hexagonal ScZr2Zn6 (P6/mmm) by LDA => calculated band gap 0.00 eV
trigonal Ba3Sc2ZrO9 (P-3m1), +4.5% biaxial strain in the (11-20) plane by HSE => calculated band gap 0.00 eV
monoclinic Zr2TeSe3Cl4 (Cm) by HSE06+D3(BJ) => calculated band gap 1.56 eV
tetragonal Li2GaBO4 (I-4) by PBEsol0 => calculated band gap 7.22 eV
Ga2AlPAs2 (P3m1), at 2 GPa by HSE => calculated band gap 1.90 eV
cubic Rb2PtBr6 (Fm-3m), on the lattice of Rb2PtCl6 by HSE06@PBE => calculated band gap 1.71 eV
monoclinic Nb2CoIr3 (C2/m) by r²SCAN => calculated band gap 0.00 eV
wurtzite MgSe (P63mc) by RS-DDH => calculated band gap 4.12 eV [measured: MgSe (zinc blende, F-43m): band gap 4.05 eV (300 K)]